DFT results

Within r2SCAN+rVV10, the reaction Ru(CO)3(tmm·H)* + H2 → Ru(CO)2(tmm·H)(H2)* + CO on methylated amorphous SiO2 (a model of SiOCH), with 2.8 Si-CH3 and 1.4 OH per nm², carrying the product of O-H* + Ru(tmm)(CO)3 → O-Ru(CO)3(tmm·H)* (1.45 nm² cell) (remark: one patch of a glass that a learned potential made; the precursor's own reaction is doubtful; the slab may have a lower form) is found to have a bond distance of the new Ru-H bond in the final state of 1.80 angstrom.
The reaction Ru(EtCp)* + H2 → RuH* + EtCpH on O-Ru(EtCp)* on amorphous Al2O3 (7.2 OH nm⁻²) formed from Ru(EtCp)2 and O-H* by EtCpH elimination (1.11 nm² cell) was studied in r2SCAN+rVV10 (remark: one patch of a glass that a learned potential made; the reference surface relaxed to a lower form; the slab has a lower form), where its bond distance of the new Ru-H bond in the final state equals 1.55 angstrom.
The reaction Ru(EtCp)* + H2 → RuH* + EtCpH on AlN(0001), with NH2 on three in four of the top Al atoms and NH3 on the rest, carrying the product of N-H* + Ru(EtCp)2 → N-Ru(EtCp)* + EtCpH (1.00 nm² cell) was studied in r2SCAN+rVV10 (remark: a structure isn't fully relaxed; the polar slab has an unscreened field; the precursor's own reaction is doubtful; the reference surface relaxed to a lower form), where its bond distance of the new Ru-H bond in the final state equals 1.64 angstrom.
The reaction Ru(CO)3(tmm·H)* + H2 → Ru(CO)2(tmm·H)(H2)* + CO on hydroxylated monoclinic ZrO2(-111), with 4.5 bridging OH per nm², carrying the product of O-H* + Ru(tmm)(CO)3 → O-Ru(CO)3(tmm·H)* (1.33 nm² cell) was studied in r2SCAN+rVV10, where its bond distance of the new Ru-H bond in the final state equals 1.83 angstrom.
Within r2SCAN+rVV10, the reaction Ru(dmbd)(CO)2* + H2 → Ru(dmbd)(CO)(H2)* + CO on β-Si3N4(0001) with 6.0 OH and 6.0 NH per nm², carrying the product of Ru(dmbd)(CO)3 → Ru(dmbd)(CO)2* + CO (1.50 nm² cell) (remark: the reference surface relaxed to a lower form; the slab has a lower form) is found to have a bond distance of the new Ru-H bond in the final state of 1.74 angstrom.
The reaction Ru(CO)3(tmm·H)* + H2 → RuH(CO)3* + tmm·H2 on a-Ta2O5 (4.7 OH/nm²) after the reaction O-H* + Ru(tmm)(CO)3 → O-Ru(CO)3(tmm·H)* (1.27 nm² cell) was studied in r2SCAN+rVV10 (remark: one patch of a glass that a learned potential made; the slab has a lower form), where its bond distance of the new Ru-H bond in the final state equals 1.60 angstrom.
Within r2SCAN+rVV10, the reaction Ru(C5H5)(C5H4)* + H2 → RuH(C5H4)* + CpH on Cu2O(100) with 5.6 bridging OH per nm² (a model of copper's native oxide), carrying the product of RuCp2 → C10H9Ru* + H* (by C-H scission, and then H2O leaves to the gas, taking the surface's OH with it) (1.43 nm² cell) (remark: the precursor's own reaction is doubtful) is found to have a bond distance of the new Ru-H bond in the final state of 1.80 angstrom.
Within r2SCAN+rVV10, the reaction Ru(EtCp)* + H2 → RuH* + EtCpH on amorphous WO3 with 4.1 OH per nm² (a model of tungsten's native oxide), carrying the product of O-H* + Ru(EtCp)2 → O-Ru(EtCp)* + EtCpH (1.46 nm² cell) (remark: one patch of a glass that a learned potential made; the reference surface relaxed to a lower form) is found to have a bond distance of the new Ru-H bond in the final state of 1.58 angstrom.